{"compound": "LaFeCuSi2", "space_group": "I-4m2", "method": "r2SCAN", "net moment [μB/atom]": 0.00}
{"compound": "MnAcFrSe3", "space_group": "Cmcm", "method": "r2SCAN+rVV10", "net moment [μB/atom]": 0.00}
{"compound": "lanthanum manganite", "space_group": "C2/c", "method": "r2SCAN+U", "net moment [μB/atom]": 0.80}
{"compound": "Pt8MoV2", "space_group": "C2/m", "method": "r2SCAN", "net moment [μB/atom]": 0.00}